Calculated properties

bare TiN(100), MoF6 adsorbed on a full inhibitor layer of bis(dimethylamino)dimethylsilane (bound by SiMe2(NMe2)2 → SiC4H12N* + C2H6N*; 1.1 per nm²), 1.78 nm² cell by r2SCAN+rVV10 (remark: not checked against measurements; its electronic state is in doubt) → molecular adsorption energy (negative if bound) -5.52 eV
WSi2 (I4/mmm), free-standing 0.68 nm thick (110) film, 3 atomic layers, with 5.6 N atoms/nm² adsorbed in an ordered layer on the top face, 300 K, current along [1-1-1] by PBEsol + non-self-consistent spin-orbit coupling on rescaled r2SCAN geometries (remark: not checked against measurements) → ballistic conductance per width 5.83 G₀/nm, ballistic conductance per cross-sectional area 0.664 ×10¹⁵ S/m², ratio to the bulk's ballistic conductance per area 4.05, ratio to the bulk's conductivity (at the same constant relaxation time) 1.79, ratio to the clean film's ballistic conductance (along the same crystal direction) 0.859
a-SiO2 with a surface OH coverage of 4.1 per nm², reaction O-H* + Si3H8 → O-SiH2(SiH3)* + SiH4, 1.45 nm² cell, gas at 10 Pa by transition-state theory on r2SCAN+rVV10 (remark: this method missed its lab check on sticking probabilities; one patch of a glass that a learned potential made; the slab has a lower form; with estimated vibrations) → log10 of the prefactor of the reaction from the adsorbed state in s⁻¹ (250 °C) 11.7, log10 of the rate constant of the reaction from the adsorbed state in s⁻¹ (250 °C) -5.2
non-crystalline Ta2O5, reaction Ta-O + NH3 → Ta-NH2 + H-O of one molecule with one Ta-O bond, at one 2.02 Å bond picked as typical, with the attacked Ta bonded to 6 O, and the leaving O to 2 Ta at an angle of 167° to the bond by r2SCAN+rVV10 (remark: a learned potential made the glass; other bonds change too) → zero-point correction to the energy of the molecule beside the bond before it reacts (relative to the free gas and the empty glass) 0.15 eV
gaseous RuF(CO)3⁻, singlet, anion of: tricarbonylfluororuthenium by ωB97X-D3(BJ) → Ru-F distance 2.013 Å, shortest Ru-C distance (center to ligand) 1.822 Å, longest Ru-C distance (center to ligand) 1.896 Å, smallest C-Ru-C angle 88 degrees, largest C-Ru-C angle 139 degrees, smallest C-Ru-F angle 96 degrees
amorphous mixed oxide of indium, gallium and zinc in the atomic proportions 2:1:3, Zn atom (bonded to 4 O; 2.45 Å from the defect) at interstitial H (charge +1; as a hydroxyl; nearest metals Zn at 2.3 Å, In at 2.3 Å, Zn at 2.4 Å, Ga at 2.7 Å and Zn at 3.0 Å) by DFT-r2SCAN (remark: such values missed their lab check; a learned potential made the glass) → quadrupole coupling C_Q of ⁶⁷Zn 27.8 MHz, field-gradient asymmetry η 0.70
the reaction AlH(acac)* → AlH* + acac* on Al/Ni-terminated NiAl(110), acac: acetylacetonate by r2SCAN+rVV10//rev-vdW-DF2 (remark: this method puts whole depositions too far uphill) → reaction energy (each species adsorbed separately) 1.31 eV
amorphous In-Zn oxide (In:Zn = 1:3), O atom (bonded to 1 In and 3 Zn; 3.10 Å from the defect) at an O vacancy (charge 0; the missing O was bonded to 1 In and 3 Zn; nearest metals In at 1.7 Å, Zn at 1.8 Å, Zn at 1.9 Å, Zn at 2.3 Å and Zn at 3.4 Å) by LAK on r2SCAN geometries (remark: such values missed their lab check; a learned potential made the glass) → quadrupole coupling C_Q of ¹⁷O 3.77 MHz
gas-phase reaction La(tBu)Cl2 → LaCl2 + tBu by PBE0-D3(BJ) → La-C distance to the leaving ligand in the reactant 2.388 Å, total Wiberg-Mayer bond order to the leaving ligand 0.80, relaxed force constant of the bond that breaks 148 N/m, Bader charge on the leaving ligand in the reactant -0.48 e, electronic dissociation energy to unrelaxed fragments 269 kJ/mol
a-Si3N4 with 4.3 NH2/nm² and 4.3 NH/nm², reaction C2H2N3* + H* → triazole at a full inhibitor layer of 1,2,4-triazole (bound by triazole + NH2* → C2H2N3* + NH3; 3.4 per nm²), 1.16 nm² cell by rev-vdW-DF2//r2SCAN+rVV10 (remark: r2SCAN+rVV10 missed its lab check on layers' densities and losses; its edge-sharing tetrahedra may be unusually reactive; one patch of a glass that a learned potential made; the slab has a lower form) → reaction energy (to the adsorbed products) 1.67 eV, reaction energy (to the separated products) 3.52 eV, desorption energy of the gaseous product 1.86 eV
rupture of the Si–O linkage of Si(OH)2F-OSiH3 (a molecular model of SiO2) on attack by HF together with HCl in water, 3 further explicit waters, etchant at 1 mol/L, its parts already together, associative path by LC-ωPBE-D3(BJ)/SMD//B3LYP-D4 (remark: this method missed its lab check) → Gibbs energy of the reactant complex relative to the separated reactants (25 °C) 16.1 kJ/mol, Gibbs energy of the first transition state relative to the separated reactants (Si-F forms and H transfer, 25 °C) 50.6 kJ/mol, Gibbs energy of the first intermediate relative to the separated reactants (adduct, 25 °C) 28.5 kJ/mol, Gibbs energy of the second transition state relative to the separated reactants (H transfer, 25 °C) 34.7 kJ/mol, Gibbs energy of the second intermediate relative to the separated reactants (adduct, 25 °C) 36.5 kJ/mol, Gibbs energy of the product complex relative to the separated reactants (25 °C) 11.5 kJ/mol
monoclinic (P21/c) Hf0.5Zr0.5O2 with Al on 12.5% of the cation sites and compensating vacancies on 3.12% of the O sites, clamped to the polar phase's (111) plane at 0% biaxial strain, in its own lowest orientation, one quasi-random Hf14Zr14Al4O62 cell by DFT-PBEsol (remark: not checked against measurements) → shortest edge of the pseudocubic cell 5.045 Å, middle edge of the pseudocubic cell 5.103 Å, longest edge of the pseudocubic cell 5.362 Å
wurtzite GaN with B on 4.17% of the cation sites, (0001) film at -1% biaxial strain, one quasi-random Ga46B2N48 cell by DFT-r2SCAN (remark: the same calculation in r2SCAN+rVV10 missed its lab check) → optical permittivity perpendicular to c 5.29, optical permittivity along c 5.55
wurtzite zinc(II) oxide (P63mc), Cu substituting for Zn neighboring the O vacancy (CuZn–VO), in its lowest form at each charge by DFT-HSE06 (remark: not checked against measurements) → relaxation volume (charge +1, Fermi level at the valence band top) 11.4 Å³, relaxation volume (charge +1, Fermi level at the conduction band bottom) 13.9 Å³, slope of the formation energy with tensile biaxial strain in the (001) plane (charge +1, Fermi level at the valence band top) -147 meV/%, slope of the formation energy with tensile strain under uniaxial stress along [100] (charge +1, Fermi level at the valence band top, minimum over orientations) -54 meV/%, slope of the formation energy with tensile strain under uniaxial stress along [100] (charge +1, Fermi level at the valence band top, maximum over orientations) -35 meV/%
gaseous CF3CH2CHF2, name: 1,1,1,3,3-pentafluoropropane by CCSD(T)//ωB97X-D3(BJ) (remark: not checked against measurements; the ion is at best metastable) → adiabatic electron affinity (the anion is rearranged) -0.45 eV, anion vertical detachment energy (the anion is rearranged) 1.88 eV
single Fe atom on freestanding monolayer h-BN with one N vacancy by rev-vdW-DF2 on r2SCAN+rVV10 geometries (remark: not checked against measurements; leaving the opening costs more) → barrier to pass through the sheet from where it lands (from above) 2.99 eV, barrier to pass through the sheet from where it lands (from below) 2.99 eV
SiH2F* → SiH2* + F* on the Si-terminated CoSi2(111) surface by r2SCAN+rVV10//rev-vdW-DF2 (remark: the same calculation in rev-vdW-DF2 missed its lab check) → activation barrier from the adsorbed reactant 0.37 eV
hexagonal aluminium nitride (P63mc), Zr solute atom at an Al lattice site near the I1 SF on (0001), charge +1 by DFT-r2SCAN (remark: not checked against measurements) → segregation energy (on the site nearest the fault plane, negative if bound, from the side of the polar fault on which the guest's energy is lower) 0.015 eV, segregation energy (on the lowest site near the fault, negative if bound, from the side of the polar fault on which the guest's energy is lower) 0.012 eV
non-crystalline SiOCN with 11 atom % H (represented by Si40O40N18C10H14), one Kr atom, at one cell's bottleneck, in a ring of 11 Si, 2 C, 2 N and 7 O atoms, centred 2.29 Å from the nearest atom of the undisturbed glass, closest contact Kr to H 2.47 Å by PBE0-D3(BJ) on r2SCAN+rVV10 geometries (remark: not checked against measurements; the glass is a bond-switching model) → barrier to permeation (highest point of the easiest path through the glass, relative to the free gas) 0.51 eV, barrier to diffusion (highest point of the easiest path through the glass, relative to the lowest site) 0.85 eV
amorphous mixed oxide of indium, gallium and zinc in the atomic proportions 2:1:1, O atom (of a hydroxyl; neighbours Ga at 1.89 Å (which has 4 O), Zn at 2.17 Å (5 O), In at 2.19 Å (5 O); H at 1.012 Å; 1.01 Å from the defect) at interstitial H (charge +1; as a hydroxyl; nearest metals Ga at 2.5 Å, In at 2.6 Å, In at 2.6 Å, Zn at 2.8 Å and In at 2.9 Å) by DFT-r2SCAN (remark: such values missed their lab check; a learned potential made the glass) → quadrupole coupling C_Q of ¹⁷O -4.55 MHz, field-gradient asymmetry η 0.82
cubic copper (Fm-3m), solute element In at the (100)-oriented free surface, unreconstructed, with the step along [011], on the vicinal (9 -1 1) surface with terraces 11.4 Å wide, one In per 7.6 Å of step, with In in place of a top-layer Cu atom at the step's foot by DFT-PBEsol → height above the unrelaxed step edge -1.18 Å, offset from the unrelaxed step edge towards the lower terrace 1.63 Å, shortest In-Cu distance 2.50 Å
gaseous B(SiMe3)Cl2, name: dichloro(trimethylsilyl)borane by ωB97M-V//ωB97X-D3(BJ) → Cl 3p share of the orbital emptied by vertical ionization 34 %, Si 3p share of the orbital emptied by vertical ionization 22 %, C 2p share of the orbital emptied by vertical ionization 13 %, B 2p share of the orbital emptied by vertical ionization 12 %, B 2s share of the orbital emptied by vertical ionization 8 %, H 1s share of the orbital emptied by vertical ionization 5 %
3C-SiC (space group F-43m) doped with 1.8×10²¹ cm⁻³ Sb occupying 3.7% of the Si sites, periodic array of neutral dopants, at the undoped r2SCAN lattice, no spin-orbit coupling by HSE06 on r2SCAN geometries (remark: not checked against measurements) → band velocity relative to the undoped band's (corrected for the array's band folding, at the Fermi surface) 1.02, spectral weight kept by the unfolded band (at the Fermi surface) 99 %, share of the band on Sb (at the Fermi surface) 9.1 %, share of the band on the replaced atom before doping (at the Fermi surface) 2.5 %
hydrogen-covered GaN(0001), neutral Sc atom on Ga's site, H on three top atoms in four, 1.05 nm² cell by ωB97M-V//r2SCAN+rVV10 (remark: r2SCAN+rVV10 missed its lab check) → segregation energy from the fifth atomic layer to the top atomic layer (a covered site) (negative if favourable) 0.71 eV, segregation energy from the fifth atomic layer to the top atomic layer (a threefold site) (negative if favourable) -0.31 eV, segregation energy from the fifth atomic layer to the third atomic layer (negative if favourable) 0.05 eV
dissociative electron attachment to gas-phase GeClBr3 yielding GeBr3⁻ + Cl by B2GP-PLYP-D3(BJ)//ωB97X-D3(BJ) (remark: not checked against measurements) → thermochemical threshold energy at 0 K -0.17 eV
reaction Ru(acac)2(CO)2(g) + 2 BH3(g) → Ru(s) + 2 BH2OC(CH3)(CHC(CH3)(O))(g) + 1/4 Hacac(g) + 3/4 CO2(g), Hacac: acetylacetone (enol), acac: acetylacetonate by RPBE//rev-vdW-DF2 (remark: this method missed its lab check, putting depositions too far uphill) → electronic reaction energy -4.13 eV, reaction free energy with each gas at 1 bar (200 °C) -3.80 eV, reaction free energy with each gas at 1 bar (300 °C) -3.78 eV, reaction free energy with each gas at 1 bar (400 °C) -3.75 eV
Al(CH3)ClF adsorbate on RuAl(100), Al-terminated by optB88-vdW//rev-vdW-DF2 (remark: the same calculation in rev-vdW-DF2 missed its lab check) → adsorption energy (negative if bound) -2.38 eV, formation energy (against Al(s), CH4(g), HCl(g), HF(g) and H2(g)) -4.44 eV
amorphous mixed oxide of indium, gallium and zinc in the atomic proportions 1:2:1, Ga atom (bonded to 4 O; to 5 O without the defect; 2.90 Å from the defect) at an O vacancy holding one H (charge -1; as H on metal; the missing O was bonded to 1 In and 2 Ga; nearest metals In at 1.6 Å, Ga at 1.7 Å, Ga at 2.0 Å, Zn at 3.4 Å and In at 3.8 Å) by LAK on r2SCAN geometries (remark: such values missed their lab check; a learned potential made the glass; metals trap two of the electrons, and in HSE06 such forms are almost never as stable as charge +1) → quadrupole coupling C_Q of ⁷¹Ga -22.9 MHz
[Co(C2H3N3)(H2O)5]2+ in water, octahedral, quartet, ligand bound by 1 ring N, protonated at ring N; ligand, in any protonation state: 1,2,4-triazole by ωB97M-V/SMD//B3LYP-D4 with no outer waters → intrinsic atomic orbital charge on Co 1.43 e, intrinsic atomic orbital charge on the 1,2,4-triazole ligand 0.13 e, mean intrinsic atomic orbital charge per water ligand 0.09 e, intrinsic atomic orbital charge on the most positive H 0.434 e, spin population on Co 2.79
tetragonal zirconium trialuminide (I4/mmm), 0.2 at.% excess Al, D023 structure by PBEsol + dilute-defect thermodynamics (remark: the same calculation in r2SCAN missed its lab check on diffusion in compounds; a lower path may exist) → effective activation energy at 300 °C of diffusion by the Al antisite-vacancy pair, formation plus migration (along c) 4.91 eV, effective activation energy at 300 °C of diffusion by the divacancy, formation plus migration (along c) 4.94 eV, effective activation energy at 300 °C of diffusion by the Al interstitial, formation plus migration (along c) 3.25 eV, effective activation energy at 300 °C of diffusion by the Zr interstitial, formation plus migration (along c) 9.29 eV
single gas-phase pair of neutral Zn and Sr atoms, lowest electronic state found, positive if the Sr end is positive by scalar-relativistic r2SCAN → dipole moment (0.25 Å apart) -0.70 D, dipole moment (0.3 Å apart) 7.42 D, dipole moment (0.35 Å apart) 6.97 D, dipole moment (0.4 Å apart) 4.31 D, dipole moment (0.45 Å apart) 2.14 D, dipole moment (0.5 Å apart) 1.58 D
SiH(CH3)3* → Si(CH3)3* + H* on Ir(111) by rev-vdW-DF2 (remark: this method missed its lab check; the path may rise further; it probably has a faster way to split; only an estimate, as no saddle converged) → activation barrier from the adsorbed reactant 0.16 eV, energy of the transition state relative to the gas-phase reactant -0.28 eV